Calculated properties

| crystal | space group | case | functional | remark | result |
|---|---|---|---|---|---|
| *CH3CCH2 → *CH3CCH + *H on Al3Ti(110) (Al-terminated) | - | - | rev-vdW-DF2 | not checked against measurements | ΔrE for separately adsorbed species -0.24 eV |
| Sr,W-codoped polar orthorhombic ZrO2 (Pca2₁) with 3.12% Sr and 3.12% W on the cation sites | - | fully relaxed, one Zr30SrWO64 special quasirandom structure (SQS), single-domain, x_1 along the long axis and x_3 along P, with P referenced to fluorite | HSE06 hybrid DFT | not checked against measurements | elastic constant C11 264 GPa; elastic constant C22 373 GPa; elastic constant C33 365 GPa; elastic constant C23 118 GPa; elastic constant C13 68 GPa; elastic constant C12 99 GPa |
| reaction Si2H6* + Br* → SiH3SiH2* + HBr* on Si-terminated C54-TiSi2(111) precovered with 8.8 Br per nm² | - | supercell area of 1.36 nm² | r2SCAN+rVV10//rev-vdW-DF2 | the same calculation in rev-vdW-DF2 missed its lab check on clean surfaces' barriers; the layer has a lower arrangement that the search missed; the barrier may be too high, as the path starts above the reactants' lowest state; the surface itself rearranges; the layer rearranges into a lower form than its reference; the search may have missed a lower arrangement of the layer; may include a further rebuilding of the surface; the layer is metastable; it binds differently on the clean surface | TS energy shift, covered minus clean surface, gas-referenced 1.63 eV |
| InGaZnO4 (amorphous, low density, 4.75 g/cm³) | - | O atom (bonded to 2 In, 1 Ga and 1 Zn; 2.80 Å from the defect) at an O vacancy (charge +2; the missing O was bonded to 1 In and 3 Zn; nearest metals In at 2.0 Å, Zn at 2.0 Å, Zn at 2.3 Å, Zn at 3.1 Å and Zn at 3.2 Å) | r2SCAN meta-GGA | not checked against measurements; a learned potential made the glass; without the cell's charged background, about 0.2 eV higher per unit of positive charge; with the core hole its sign may differ | ΔEB(O 1s, initial state) with respect to the pristine-film O average 0.30 eV; O 1s binding energy shift without final-state effects, relative to the same atom in the absence of the defect -0.04 eV |
| Rh6Sn4B | No. 194 | crystal structure from r2SCAN | LAK + Boltzmann transport with a constant relaxation time | the same calculation in r2SCAN missed its lab check on Hall coefficients for a constant mean free path; a component's sign depends on the scattering that is assumed; so anisotropic that a polycrystal's value can lie far from the mean | normal Hall coefficient at 295 K (low field along a, negative for n-type conduction) 10.1 ×10⁻¹⁰ m³/C; RH (ordinary, B → 0, B ∥ c, T = 295 K, negative if electron-like) -8.38 ×10⁻¹⁰ m³/C; low-field ordinary Hall constant at 295 K, averaged over field directions (positive if hole-like) 3.96 ×10⁻¹⁰ m³/C |
| cubic diamond (carbon) | - | Cu_C, spin magnetic moments of 3 and 2 μB in charge states 0 and -1, respectively | HISS | this method missed its lab check | charge-state transition level (0/-) referenced to the VBM 3.05 eV; charge-state transition level (0/-) under the CBM 2.97 eV |
| B-niobia | No. 15 | Si_i | r2SCAN with HSE06 band edges + a polaron self-interaction correction | a lower state may be missing | zero-phonon line energy E_ZPL for capture of a hole by the defect with charge +3 3.17 eV; lattice reorganization energy λ (h⁺ capture, initial q = +3) 0.94 eV; average phonon energy for hole capture in charge state +3 80 meV; lower bound on the electron–phonon coupling strength (Huang–Rhys S) for hole capture at defect charge +3 11.8; classical activation energy for non-radiative capture of a hole by the defect with charge +3 1.33 eV; PL band width W(300 K) for hole capture by the +3 state 0.67 eV |
| pristine W(110) | - | reaction HfCp(NMe2)3 → C11H22HfN3* + H* (by C-H scission; HfCp(NMe2)3 = (cyclopentadienyl)tris(dimethylamido)hafnium) at a full inhibitor layer of thiophene (bound by thiophene → C4H4S*; 2.7 per nm²), surface cell area 1.48 nm² | optB88-vdW//r2SCAN+rVV10 | not checked against measurements; a product has no bond to the surface, and might desorb | final-state energy with products adsorbed, relative to reactants at infinite separation -0.21 eV |
| hcp Ru(10-10) surface with a single Al adatom per surface supercell | - | cleaved so that the top layer lies 0.78 Å above the next layer, surface cell of 92 Å² | LAK + Boltzmann transport | the same calculation in r2SCAN missed its lab check | diffusivity of surface scattering, 1 - p (0 if perfectly specular) 0.673; direction-averaged (ρ − ρ_bulk)·d per surface of a thick film 4.55 μΩ cm nm; (ρ − ρ_bulk)·d per surface of a thick film, current parallel to [1-210] 5.58 μΩ cm nm; (ρ − ρ_bulk)·d per surface of a thick film, current parallel to [0001] 3.51 μΩ cm nm; σ_diff per defect 19.9 Å²; defect-induced increase in the resistivity-thickness product, scaled to a defect density of 1 nm⁻² 1.35 μΩ cm nm |
| H/Si(110) surface, H-covered everywhere but the reaction site | - | reaction SiH3CH3(g) → SiH3* + CH3* (dissociative adsorption) at two bonded surface atoms (bare Si and bare Si), 1.25 nm² supercell | transition-state theory on r2SCAN+rVV10 | this method missed its lab check on barriers | log₁₀ of the rate of crossing the barrier from the gas, per free site, in s⁻¹, at p = 1 Torr and T = 400 °C -4.7; log₁₀ of the rate of crossing the barrier from the gas, per free site, in s⁻¹, at p = 1 Torr and T = 600 °C -3.2; log₁₀ of the rate of crossing the barrier from the gas, per free site, in s⁻¹, at p = 1 Torr and T = 800 °C -2.3; log₁₀ of the rate of crossing the barrier from the gas, per free site, in s⁻¹, at p = 1 Torr and T = 1000 °C -1.6; log10 of the rate coefficient in s⁻¹ for crossing the barrier out of the adsorbed state at 400 °C 2.8; log10 of the rate coefficient in s⁻¹ for crossing the barrier out of the adsorbed state at 600 °C 5.0 |
| an O vacancy with added 2 F near the interface of amorphous Al2O3 on amorphous InGaZn4O7 | - | 1.0 Å into the amorphous InGaZn4O7 from interface 1 | r2SCAN meta-GGA | one site in one model; a lower structure may be missing; not checked against measurements | passivation reaction energy referenced to F2 molecules, with the Fermi level at mid-gap of amorphous InGaZn4O7 (negative = exothermic) -6.18 eV; passivation reaction energy (negative if exothermic) from 2 HF, releasing H2, Fermi level at mid-gap of amorphous InGaZn4O7 -0.55 eV |
| silicon dangling bond with two Si neighbors and one O neighbor, near the interface between Si(001) and SiO2 | - | 1.2 Å into the Si from interface 1, total charge 0, reaction: Si• + H2 → Si-H + H | RPBE + transition-state theory with a kT/h prefactor | one path at one site in one model; the released atom ends up bonded, not free; the same calculation in HSE06 missed its lab check | log10 of the ZPE-corrected forward rate constant in s⁻¹ at 125 °C 3.3; log10 of the ZPE-corrected forward rate constant in s⁻¹ at 400 °C 7.4; common logarithm of the zero-point-corrected back-reaction rate in s⁻¹ at 125 °C 1.0; common logarithm of the zero-point-corrected back-reaction rate in s⁻¹ at 400 °C 6.1 |
| baddeleyite (zirconium oxide) | - | Ag_Zr, each chemical potential set to the energy per atom of the pure element | HSE06 hybrid DFT | a hybrid suits this metal reservoir poorly; not checked against measurements | ΔHf (EF = E_VBM + Eg/2) 11.62 eV; preferred defect charge q with the electron chemical potential at mid-gap -2 e; defect formation energy at the valence band maximum (q = +1) 13.33 eV; defect formation energy at the valence band maximum (q = 0) 14.02 eV; defect formation energy at the valence band maximum (q = -1) 14.82 eV; defect formation energy at the valence band maximum (q = -2) 16.89 eV |
| reaction SeOF3(g) + e⁻ → SeF3⁺(g) + O(g) + 2e⁻ | - | - | B2GP-PLYP-D3(BJ)//ωB97X-D3(BJ) | not checked against measurements | minimum energy thermochemically required for the reaction at 0 K 11.37 eV |
| polar Pca2₁ ZrO2 with cation-site Sc and anion-site F fractions of 12.5% and 6.25% respectively | - | unstressed, one Zr28Sc4O60F4 SQS, uniform polarization inversion, SA-type oxygen displacement across the cation planes, Pbcm structure on the path | r2SCAN+rVV10 | not checked against measurements | polarization switching barrier 114.6 meV per formula unit; energy difference between the reversed and initial states at fixed dopant positions -0.1 meV per formula unit; Ps along c (ΔP/2) 62.5 μC/cm2 |
| LiTaO3 | R3c | LiNbO3-type structure, in compression along [0001], other stresses relaxed | r2SCAN meta-GGA | past the first instability in r2SCAN | Ta-O bond length (most elongated or least shortened bond) under a compressive strain of 26% 2.051 Å; Ta-O bond length (most elongated or least shortened bond) under a compressive strain of 28% 2.070 Å; Ta-O bond length (most elongated or least shortened bond) under a compressive strain of 28.5% 2.084 Å; Ta-O bond length (most elongated or least shortened bond) under a compressive strain of 29% 2.091 Å; Ta-O bond length (most elongated or least shortened bond) under a compressive strain of 29.5% 2.102 Å; Ta-O bond length (most elongated or least shortened bond) under a compressive strain of 30% 2.105 Å |